- Tm₂Te₃ [Fddd]: r²SCAN+rVV10 electron DOS effective mass 0.84 m_0, NC (300 K) 1.9e+19 cm⁻³, energy of the next conduction band above the lowest one 0.00 eV, mh 0.46 m_0, hole DOS effective mass 0.87 m_0, 300 K effective density of valence-band states NV 2.1e+19 cm⁻³
- SrPb₄S₅ [Immm]: r²SCAN+rVV10 electron DOS effective mass 1.3 m_0, NC (300 K) 3.8e+19 cm⁻³, energy of the next conduction band above the lowest one 0.16 eV, mh 0.26 m_0, hole DOS effective mass 0.41 m_0, 300 K effective density of valence-band states NV 6.6e+18 cm⁻³
- Rb₂BaOsO₄ [I-4]: r2SCAN electron DOS effective mass 0.73 m_0, NC (300 K) 1.6e+19 cm⁻³, gap to the next-higher conduction band in the same spin channel 3.23 eV, energy offset to the CBM of the other spin channel 0.56 eV, mh 16 m_0, hole DOS effective mass 14 m_0
- MgMnP₂O₇ [P-1]: r²SCAN+U electron DOS effective mass 0.57 m_0, NC (300 K) 1.1e+19 cm⁻³, gap to the next-higher conduction band in the same spin channel 0.43 eV, mh 19 m_0, hole DOS effective mass 14 m_0, 300 K effective density of valence-band states NV 1.4e+21 cm⁻³
- TlPSeS2 [Immm]: r²SCAN+rVV10 electron DOS effective mass 1.9 m_0, NC (300 K) 6.8e+19 cm⁻³, energy of the next conduction band above the lowest one 0.66 eV, mh 1.6 m_0, hole DOS effective mass 3.3 m_0, 300 K effective density of valence-band states NV 1.5e+20 cm⁻³
- Mg₃₀CoCrO₃₂ [P4/mmm]: r²SCAN+U electron DOS effective mass 12 m_0, NC (300 K) 1.1e+21 cm⁻³, gap to the next-higher conduction band in the same spin channel 0.26 eV, energy offset to the CBM of the other spin channel 0.78 eV, hole DOS effective mass 15 m_0, 300 K effective density of valence-band states NV 1.4e+21 cm⁻³
- NbSb3(PO4)6 [R3]: r2SCAN electron DOS effective mass 0.75 m_0, NC (300 K) 1.6e+19 cm⁻³, energy of the next conduction band above the lowest one 0.50 eV, mh 9.2 m_0, hole DOS effective mass 9.4 m_0, 300 K effective density of valence-band states NV 7.2e+20 cm⁻³
- (NH₃OH)C₃H₂O₂N₉ [P1]: r²SCAN+rVV10 electron DOS effective mass 7.3 m_0, NC (300 K) 5e+20 cm⁻³, energy of the next conduction band above the lowest one 1.52 eV, mh 2.2 m_0, hole DOS effective mass 2.4 m_0, 300 K effective density of valence-band states NV 9.3e+19 cm⁻³
- C34H26Co2N8O10 [P-1]: r²SCAN+rVV10 electron DOS effective mass 12 m_0, NC (300 K) 1.1e+21 cm⁻³, gap to the next-higher conduction band in the same spin channel 0.08 eV, hole DOS effective mass 24 m_0, 300 K effective density of valence-band states NV 2.9e+21 cm⁻³, energy offset ΔE to the next same-spin valence band 0.02 eV
- Na₃Mg(CO₃)(PO₄) [P2₁/m]: r2SCAN electron DOS effective mass 0.61 m_0, NC (300 K) 1.2e+19 cm⁻³, energy of the next conduction band above the lowest one 0.96 eV, mh 11 m_0, hole DOS effective mass 14 m_0, 300 K effective density of valence-band states NV 1.3e+21 cm⁻³
- C₁₅H₁₁N₃O₄S [P2₁]: r²SCAN+rVV10 electron DOS effective mass 4.1 m_0, NC (300 K) 2.1e+20 cm⁻³, energy of the next conduction band above the lowest one 0.00 eV, mh 3.5 m_0, hole DOS effective mass 3.4 m_0, 300 K effective density of valence-band states NV 1.6e+20 cm⁻³
- delafossite CuGaO₂: r2SCAN electron DOS effective mass 0.50 m_0, NC (300 K) 8.9e+18 cm⁻³, energy of the next conduction band above the lowest one 4.00 eV, mh 2.0 m_0, hole DOS effective mass 14 m_0, 300 K effective density of valence-band states NV 1.3e+21 cm⁻³
- FrP₂IO₈ [C2/m]: r2SCAN electron DOS effective mass 4.5 m_0, NC (300 K) 2.4e+20 cm⁻³, energy of the next conduction band above the lowest one 0.39 eV, mh 2.6 m_0, hole DOS effective mass 4.4 m_0, 300 K effective density of valence-band states NV 2.3e+20 cm⁻³
- La₂ZnPdO₆ [R-3]: r2SCAN electron DOS effective mass 3.1 m_0, NC (300 K) 1.4e+20 cm⁻³, energy of the next conduction band above the lowest one 1.12 eV, mh 3.0 m_0, hole DOS effective mass 6.1 m_0, 300 K effective density of valence-band states NV 3.8e+20 cm⁻³
- Ba2Cu4USe6 [P21/c]: r2SCAN electron DOS effective mass 2.9 m_0, NC (300 K) 1.2e+20 cm⁻³, gap to the next-higher conduction band in the same spin channel 0.00 eV, energy offset to the CBM of the other spin channel 0.56 eV, mh 2.8 m_0, hole DOS effective mass 2.0 m_0
- Ba₂ThP₂N₆ [R-3m]: r2SCAN electron DOS effective mass 0.86 m_0, NC (300 K) 2e+19 cm⁻³, energy of the next conduction band above the lowest one 0.03 eV, mh 0.92 m_0, hole DOS effective mass 1.1 m_0, 300 K effective density of valence-band states NV 2.9e+19 cm⁻³
- C₁₄H₂₀O₃ [P-1]: r²SCAN+rVV10 electron DOS effective mass 16 m_0, NC (300 K) 1.6e+21 cm⁻³, energy of the next conduction band above the lowest one 0.00 eV, mh 8.4 m_0, hole DOS effective mass 5.9 m_0, 300 K effective density of valence-band states NV 3.6e+20 cm⁻³
- Ba₂BiAlO₆ [Fm-3m]: r2SCAN electron DOS effective mass 0.14 m_0, NC (300 K) 1.3e+18 cm⁻³, mh 1.9 m_0, hole DOS effective mass 6.3 m_0, 300 K effective density of valence-band states NV 4e+20 cm⁻³, VB1–VB2 splitting 0.00 eV
- CsRb₂NpF₆ [C2/m]: r2SCAN electron DOS effective mass 0.34 m_0, NC (300 K) 5.1e+18 cm⁻³, gap to the next-higher conduction band in the same spin channel 0.86 eV, energy offset to the CBM of the other spin channel 0.09 eV, hole DOS effective mass 23 m_0, 300 K effective density of valence-band states NV 2.9e+21 cm⁻³
- Sr3V(BO3)3 [R-3]: r²SCAN+U electron DOS effective mass 9.7 m_0, NC (300 K) 7.6e+20 cm⁻³, gap to the next-higher conduction band in the same spin channel 0.06 eV, energy offset to the CBM of the other spin channel 1.23 eV, mh 43 m_0, hole DOS effective mass 17 m_0
- NaYCl₄ [P2/c]: r²SCAN+rVV10 electron DOS effective mass 3.0 m_0, NC (300 K) 1.3e+20 cm⁻³, energy of the next conduction band above the lowest one 0.00 eV, mh 5.1 m_0, hole DOS effective mass 8.4 m_0, 300 K effective density of valence-band states NV 6.1e+20 cm⁻³
- Tl₄GeS₄ [Cc]: r²SCAN+rVV10 electron DOS effective mass 1.2 m_0, NC (300 K) 3.5e+19 cm⁻³, energy of the next conduction band above the lowest one 0.04 eV, mh 2.3 m_0, hole DOS effective mass 5.1 m_0, 300 K effective density of valence-band states NV 2.9e+20 cm⁻³
- AgPt₂Se₃ [P-3m1]: r2SCAN electron DOS effective mass 0.73 m_0, NC (300 K) 1.6e+19 cm⁻³, energy of the next conduction band above the lowest one 1.19 eV, mh 1.0 m_0, hole DOS effective mass 3.7 m_0, 300 K effective density of valence-band states NV 1.8e+20 cm⁻³
- DyErGeCl₂ [P3m1]: r²SCAN+rVV10 electron DOS effective mass 0.98 m_0, NC (300 K) 2.4e+19 cm⁻³, energy of the next conduction band above the lowest one 2.45 eV, mh 0.95 m_0, hole DOS effective mass 2.3 m_0, 300 K effective density of valence-band states NV 8.7e+19 cm⁻³